Task: estimate the HSE06 hybrid DFT result for a Sc$_{\mathrm{Al}}$-Va$_{\mathrm{N}}$ pair in 2H-aluminium nitride (charge 0, spin 1/2, about Cs symmetry, nucleus: Al with 3 N at 1.88 to 1.90 Å, 2.93 Å from the atom with the most spin).
Answer: ²⁷Al quadrupolar coupling constant 10.7 MHz, EFG asymmetry parameter η 0.32, spin-up minus spin-down electron count in the atom's Voronoi cell 0.042 electrons, l = 0 projected spin population in the atom's PAW sphere -0.004 electrons, p-orbital spin population in the atom's PAW sphere -0.003 electrons and integrated d spin density inside the atomic PAW sphere 0.006 electrons

Q: What does PBEsol on HSE06 geometries give for the Mn$_{\mathrm{Al}}$ defect in sapphire (aluminium oxide) (charge -1, spin 5/2, about C3 symmetry, nucleus: Al with 6 O at 1.80 to 2.00 Å, 3.16 Å from the atom with the most spin, mean of 3 alike)?
A: The ²⁷Al quadrupolar coupling constant is -4.03 MHz and the spin-up minus spin-down electron count in the atom's Voronoi cell is 0.004 electrons.